Simulation summary

rev-vdW-DF2 gives atomic O on the Si-terminated NbSi2(10-12) surface (the most weakly bound atom of an adsorbed layer of 9.8 O atoms/nm² (10 per cell), with the others left on the surface, most stable site) (remark: the layer reconstructs the surface, and other reconstructions may be lower; metastable, as a structure with one of the layer's atoms under the surface lies lower) a frozen-host frequency of the lowest-lying of the three vibrational modes of the oxygen atom of 313 cm⁻¹, a ν_mid(O) (middle of 3 modes, fixed host) of 385 cm⁻¹ and a frequency ν of the stiffest of the three localized O modes with the host held fixed of 601 cm⁻¹.